First-principles data

* Sb2Te3, Te PKA, tetradymite structure, PKA bonded to 6 Sb, 140-atom supercell at 0 K, r2SCAN+rVV10 lattice constants, recoil direction [0.09 0.91 -1 -0.23], 41° off the nearest bond direction, impact parameter 0.9 Å to the Te atom 4.3 Å ahead, single trajectory at a PKA energy of 17.2 eV: r²SCAN molecular dynamics PKA displacement magnitude Δr(t = 885.48 fs) 3.94 angstrom, PKA displacement magnitude Δr(t = 1320.48 fs) 3.83 angstrom
* InGaZnO4, O PKA, layered, Ga/Zn ordering, b < a < c, PKA with 2 Ga and 2 Zn nearest neighbours, 182 atoms at 0 K, fired in the [1 -0.3 -0.75] direction, 42° from the closest bond, track passing 0.3 Å from the O atom 2.6 Å ahead, one simulation of a 24.8 eV kick: r²SCAN molecular dynamics (remark: may be off, as a trajectory didn't conserve energy well) PKA displacement magnitude Δr(t = 2.6 fs) 0.45 angstrom, PKA displacement magnitude Δr(t = 3.91 fs) 0.66 angstrom, PKA displacement magnitude Δr(t = 5.93 fs) 0.97 angstrom, PKA displacement magnitude Δr(t = 8.1 fs) 1.26 angstrom, PKA displacement magnitude Δr(t = 12.36 fs) 1.75 angstrom, PKA displacement magnitude Δr(t = 18.45 fs) 2.21 angstrom
* AlSb in F-43m, Sb PKA, PKA coordinated by 4 Al, 144-atom supercell, 0 K, recoil direction [1 0.08 0.09], 55° from the direction to a bonded neighbor, impact parameter 1.6 Å with the Al atom 4.9 Å ahead, single trajectory, PKA energy 14.3 eV: r²SCAN molecular dynamics PKA displacement magnitude Δr(t = 861.98 fs) 5.25 angstrom